the gas-phase dissociative ionization e⁻ + BCl3(OMe2) → BCl2(OMe2) + Cl⁺ + 2 e⁻; PBE0-D3(BJ)//ωB97X-D3(BJ) (remark: not checked against measurements); thermochemical threshold energy at 0 K 17.80 eV
one Cl atom replacing one O atom in amorphous In-Ga-Zn oxide (In:Ga:Zn atomic ratio 2:3:1), oxygen position formerly bound to two gallium atoms at 1.88 and 2.02 Å, zinc at 2.12 Å and indium at 2.22 Å; HISS (remark: a learned potential made the glass; not checked against measurements; one site in one model); transition level below conduction band (+1/-1) -0.34 eV
Al in place of one Co atom 2.1 Å below the Al/Co-terminated CoAl(110) surface; rev-vdW-DF2 (remark: this method missed its lab check on pure metals); substitution energy (Al taken from solid Al, Co returned to ferromagnetic solid Co) 0.90 eV; segregation energy (from the like site 4.1 Å deep, negative if this site is favored) -0.88 eV
SiH<sub>2</sub>(CH<sub>3</sub>)<sub>2</sub> on Ni(111); RPBE//rev-vdW-DF2 (remark: the same calculation in rev-vdW-DF2 missed its lab check; some starts fell apart, so it may be short-lived); adsorption energy (negative if bound) 0.21 eV; formation energy (against CH4(g), SiH4(g) and H2(g)) 0.86 eV
bare Cu(111) surface, reaction Ru(EtCp)2 → C14H17Ru* + H* (by C-H scission; Ru(EtCp)2 = bis(ethylcyclopentadienyl)ruthenium) at a full inhibitor layer of hexafluoroacetylacetone (enol) (bound by Hhfac → C5HO2F6* + ½ H2; 2.7 per nm²), at a gas pressure of 10 Pa, in a 1.48 nm² simulation cell; transition-state theory on r2SCAN+rVV10 (remark: not checked against measurements; the inhibitors move aside, over an unknown barrier; with estimated vibrations); Arrhenius activation energy of the reaction from the adsorbed state (250 °C) 1.30 eV; log10 of the prefactor of the reaction from the adsorbed state in s⁻¹ (250 °C) 13.9; log10 of the rate constant of the reaction from the adsorbed state in s⁻¹ (250 °C) 1.3; log10 of the reverse rate constant in s⁻¹ (250 °C) 6.8; log10 of the reaction probability per collision (250 °C) -11.3
Cu<sub>3</sub>Au (Pm-3m, no. 221), (111) superlattice intrinsic stacking fault, fault vector 1/3[-1-12], 2% in-plane biaxial tensile strain; LDA on r2SCAN geometries (remark: the same calculation in r2SCAN missed its lab check); fault energy 90.8 mJ/m²
Si(CH<sub>3</sub>)<sub>3</sub>* → Si(CH<sub>3</sub>)<sub>2</sub>* + CH<sub>3</sub>* on Ru(0001); harmonic transition-state theory on rev-vdW-DF2 (remark: this method missed its lab check on barriers); log10 of the forward rate constant in s⁻¹ (200 °C) 10.9; log10 of the forward rate constant in s⁻¹ (300 °C) 11.2; log10 of the forward rate constant in s⁻¹ (400 °C) 11.4; log10 of the backward rate constant in s⁻¹ (300 °C, per site at unit coverages) 5.9
bare W(110) surface, reaction PC4H11O3* → PC4H10O2* + HO* at a full inhibitor layer of butylphosphonic acid (bound by BuPO3H2 → PC4H10O3* + ½ H2; 5.4 per nm²), 1.48 nm² supercell; optB88-vdW//r2SCAN+rVV10 (remark: r2SCAN+rVV10 missed its lab check on layers' densities and losses; other bonds change too; the initial surface has a lower form; the products may lie far above their lowest places); reaction energy (to the adsorbed products) -0.03 eV
gaseous Cu2(iPr-guan)2 in the saturated vapor over solid Cu2(iPr-guan)2, crystallizing as discrete molecules in C2221, with Z = 2 for the primitive cell; r2SCAN-D4//rev-vdW-DF2 (remark: the same calculation in rev-vdW-DF2 missed its lab check on differences between like compounds; melting and decomposition are ignored; this method overstates metal-organics' vapor pressures, on average over tenfold); mole fraction (at the temperature where the vapor pressure is 1 Torr) 1
threefold-coordinated C atom with one dangling bond and three Si neighbours, near the interface between SiO<sub>2</sub> and 4H-SiC(11-20), 0.9 Å into the 4H-SiC from interface 2; DFT (r2SCAN) (remark: one site in one model; the same calculation in HSE06 failed its lab check); transition level above valence band of 4H-SiC (0/-1) 1.57 eV
gaseous BMe2Br, name: bromodimethylborane; binary-encounter-Bethe (BEB) theory on Hartree-Fock orbitals with an ωB97M-V threshold (remark: not checked against measurements); total electron-impact ionization cross section at 12 eV 0.372 Å²; total electron-impact ionization cross section at 15 eV 1.55 Å²; total electron-impact ionization cross section at 20 eV 4.33 Å²; total electron-impact ionization cross section at 30 eV 8.12 Å²; total electron-impact ionization cross section at 50 eV 11.1 Å²; total electron-impact ionization cross section at 70 eV 11.5 Å²
In and Y co-doped wurtzite AlN (8.33% and 8.33% of cation sites, respectively), no applied stress, one SQS realization with cell contents Al<sub>40</sub>In<sub>4</sub>Y<sub>4</sub>N<sub>48</sub>; r2SCAN+rVV10; mean Born effective charge of Al (perpendicular to c) 2.57 e; mean Born effective charge of Al (along c) 2.69 e; mean Born effective charge of In (perpendicular to c) 2.68 e; mean Born effective charge of In (along c) 2.90 e; mean Born effective charge of Y (perpendicular to c) 3.18 e; mean Born effective charge of Y (along c) 3.40 e
the aqueous cleavage of the Si-O bond of SiH-O at a corner of the cage Si4O6, whose other corners bear H (a cluster model of hydrogen silsesquioxane) by OH⁻, 3 further explicit waters, etchant at 1 mol/L, associative path; LC-ωPBE-D3(BJ)/SMD//B3LYP-D4 (remark: this method missed its lab check; no saddle was found, so a constrained structure stands in for it); Gibbs energy of the first transition state relative to the separated reactants (Si-O forms, 25 °C) 47.1 kJ/mol
Mo<sub>5</sub>Si<sub>3</sub> (I4/mcm, no. 140), hop of a host Si atom into an adjacent Si vacancy, 2.45 Å hop between equivalent Si 4a sites, jump vector (0, 0, -0.5) in fractional coordinates; LAK + a wind-force scattering model (remark: the same calculation in r2SCAN missed its lab check; the calculated sign isn't robust; its sign is often wrong in transition metals); electron-wind coefficient K, the wind's effective charge times the resistivity (negative if pushed along the electron flow) (current along the jump) 10 μΩ cm
C (Fd-3m, no. 227), slip by 1/2[1-10] on the (111) plane, slip between the closely spaced atomic planes (glide set); DFT (r2SCAN) (remark: not checked against measurements); unstable stacking fault energy (relaxed only along the normal) 14427 mJ/m²; fraction of the slip at the energy's maximum (relaxed only along the normal) 0.5; greatest restoring stress (relaxed only along the normal) 212.35 GPa
wurtzite AlN (P6<sub>3</sub>mc, no. 186), Mn hopping between interstitial positions, path: the lowest for long-range travel within one plane, charge +2; DFT (r2SCAN) (remark: the supercell may bias an open shell's anisotropy; not checked against measurements); slope of the migration barrier with tensile biaxial strain in the (001) plane 83 meV/%; slope of the migration barrier with tensile strain under uniaxial stress along [100] (minimum over orientations) 28 meV/%; slope of the migration barrier with tensile strain under uniaxial stress along [100] (maximum over orientations) 32 meV/%
silicon (100) surface in the 2×1 reconstruction with one hydrogen atom bonded to each dimer atom, C atom (in C10H24MoN3; bonded to 3 H and C; one of 6 alike) of the adsorbed product of the step Si-H* + Mo(NtBu)2(NMe2)2 → Si-Mo(NtBu)2(NMe2)* + HNMe2, 0.85 nm⁻² coverage; PBEsol ΔSCF on r2SCAN+rVV10 geometries (remark: not checked against measurements; the product may have lower forms); core-level C 1s binding-energy shift (relative to C bonded to 3 H and C in gaseous Mo(NtBu)2(NMe2)2) -0.34 eV
rearranged form of amorphous Si3N4 with F and NH, after replacing 1.7 N per nm² by 3 F each, 1.16 nm² surface cell; r2SCAN+rVV10 (remark: a rebuilt layer, which a real surface needn't reach; from a provisional projection; one patch of a glass that a learned potential made); mean ICOHP of the intact back bonds to N before the modification (surface Si bonded to 1 F of the added atoms) -7.79 eV; mean ICOHP of the intact back bonds to N after the modification (surface Si bonded to 1 F of the added atoms) -8.04 eV
atomic H adsorbed on chlorinated monoclinic HfO2(-111), with 2.3 terminal Cl and 6.9 bridging Cl per nm², coverage 0.76 per nm²; RPBE-D3//r2SCAN+rVV10 (remark: not checked against measurements); adsorption energy (negative if bound) -1.05 eV; adsorption energy (against half a free H2 molecule) 1.24 eV
unstrained Si<sub>0.5</sub>Ge<sub>0.5</sub>(001) with an overlayer of SiO<sub>2</sub>, Ge atom (bonded to 2 Si at 2.40 to 2.43 Å and 2 Ge at 2.44 to 2.47 Å; 1.9 Å into the Si0.5Ge0.5 from the interface) in a stack; HSE06 ΔSCF (remark: atoms' shifts narrowly missed their lab check; one small model of the interface; the alloy is an ordered stand-in); core-level Ge 2p binding-energy shift (relative to the mean line inside the Si0.5Ge0.5) 0.00 eV
bare Pt(111) surface, inhibitor layer of aniline (bound by aniline → aniline*), inhibitor coverage 0.6 nm⁻² (molecules), 1.67 nm² cell; transition-state theory on r2SCAN+rVV10 (remark: this method missed its lab check on layers' densities and losses); log10 of the rate constant of molecular desorption in s⁻¹ (150 °C) -14.2; log10 of the rate constant of molecular desorption in s⁻¹ (250 °C) -7.7; log10 of the rate constant of molecular desorption in s⁻¹ (350 °C) -3.3; log10 of the rate constant of molecular desorption in s⁻¹ (450 °C) -0.2
gaseous AsH(iPr)⁺, singlet, rearranged, cation of: hydrido(isopropyl)arsenic; ωB97X-D3(BJ); zero-point energy 2.754 eV
N at the Cu(111)/β-Si<sub>3</sub>N<sub>4</sub>(0001) coincidence interface, interfacial solute density of one atom per 0.50 nm², 9:1 surface cells in coincidence at 0°, Si<sub>3</sub>N<sub>4</sub> side strained by -0.3% and -0.3%; RPBE (remark: the same calculation in r2SCAN missed its lab check; an idealized interface, with no sites tried inside the Si3N4; the conductor would break within itself first; the fracture surfaces are metastable); Rice-Wang change in the work of separation per solute atom (negative if embrittling) (solute on the Cu fracture surface) 0.49 eV
clean Si(001) 2×1, reaction AsH3(g) → AsH2* + H* (dissociative adsorption; AsH2 goes to the Si atom and H to the Ge atom) at neighbouring atoms of two dimers in one row (bare Si and bare Ge), 2.36 nm² surface cell; transition-state theory on HSE06-D3(BJ)//r2SCAN+rVV10 (remark: r2SCAN+rVV10 missed its lab check on barriers; a state with two lone dangling bonds may have a lower, spin-polarized form); log10 of the rate constant of crossing the barrier in s⁻¹ (from the adsorbed state, 400 °C) 9.4; log10 of the rate constant of crossing the barrier in s⁻¹ (from the adsorbed state, 600 °C) 10.1; log10 of the rate constant of crossing the barrier in s⁻¹ (from the adsorbed state, 800 °C) 10.5; log10 of the rate constant of crossing the barrier in s⁻¹ (from the adsorbed state, 1000 °C) 10.8
ordinary In–O bond in the vicinity of the interface of amorphous Al<sub>2</sub>O<sub>3</sub> on amorphous InGaZnO<sub>4</sub>, 3.3 Å into the amorphous InGaZnO4 from interface 2, total charge 0, reaction: In-O + HF → In-F + H-O; DFT (r2SCAN) (remark: one path at one site in one model; the start was held apart, and is no minimum; the start is hardly a minimum; more than one step, with one saddle converged; the path dips below its start; not checked against measurements); forward barrier 0.00 eV
gaseous Fe(chd)(CO)2⁺, doublet, cation of: dicarbonyl(1,3-cyclohexadiene)iron; ωB97X-D3(BJ); shortest Fe-C distance (center to ligand) 1.851 Å; longest Fe-C distance (center to ligand) 2.241 Å; C-Fe-C angle 95 degrees; smallest C-Fe-chd angle 132 degrees; largest C-Fe-chd angle 133 degrees
reaction SiH<sub>2</sub>ClI(g) + e⁻ → SiH<sub>2</sub>I⁻(g) + Cl(g); r2SCAN-D4//ωB97X-D3(BJ) (remark: not checked against measurements); thermochemical threshold energy at 0 K 2.46 eV
a-InGaZnO<sub>4</sub> (6.9 OH/nm²), tetrakis(dimethylamido)hafnium adsorbed on a full inhibitor layer of aniline (bound by aniline + OH* → C6H6N* + H2O; 4.3 per nm²), 1.16 nm² supercell; r2SCAN+rVV10 (remark: not checked against measurements; one patch of a glass that a learned potential made; the slab has a lower form); molecular adsorption energy (negative if bound) -0.85 eV
methylated amorphous SiO2 (a model of SiOCH), with 2.8 Si-CH3 and 1.4 OH per nm², reaction O-H* + Ru(acac)3 → O-Ru(acac)2* + Hacac (Ru(acac)3 = tris(acetylacetonato)ruthenium) at a full inhibitor layer of (dimethylamino)trimethylsilane (bound by SiMe3(NMe2) + H* → SiC3H9* + C2H7N; 0.7 per nm²), 1.45 nm² cell, gas at 10 Pa; transition-state theory on optB88-vdW//r2SCAN+rVV10 (remark: not checked against measurements; an unconfirmed saddle; crowded by its periodic images; one patch of a glass that a learned potential made; the separated products may be too high; the slab may have a lower form; with estimated vibrations); log10 of the net rate per site in s⁻¹, ignoring competing reactions (150 °C) -14.1; log10 of the net rate per site in s⁻¹, ignoring competing reactions (250 °C) -10.1; log10 of the net rate per site in s⁻¹, ignoring competing reactions (350 °C) -8.5
reaction Ni(Me-amd)* + H* → Ni* + HMe-amd* on Ni-terminated δ-Ni2Si(100) (axes b < a < c), HMe-amd: N,N'-dimethylacetamidine, Me-amd: N,N'-dimethylacetamidinate; rev-vdW-DF2 (remark: this method missed its lab check; the saddle is only one stage's, and another may be higher; DFT didn't follow the whole path); activation barrier from the separately adsorbed reactants 0.77 eV
reactant complex of the gas-phase reaction Ru(C2H5)Cp(CO) + SiF(OH)(OSiH3)2 → RuH(OSiF(OSiH3)2)(C2H5)Cp(CO), singlet; second reactant: a molecular model of a silanol beside a fluoride; surface modeled: silica; ωB97M-V//ωB97X-D3(BJ) (remark: not checked against measurements); enthalpy at 298 K relative to the separated reactants -42.5 kJ/mol
gas-phase dissociation n-C3F7OCF=CF2⁻ → n-C3F7⁻ + CF2CFO, parent molecule: perfluoro(propyl vinyl ether); ωB97M-V//ωB97X-D3(BJ) (remark: not checked against measurements); dissociation energy at 0 K 0.56 eV